an As1 Ga1 Ta1(0 0 1) slab (#5) (film thickness 4.5 Å) was studied in LDA (remark: doubtful: it includes the strain energy of another functional's geometry), where its surface energy σ equals 1.62 J m⁻².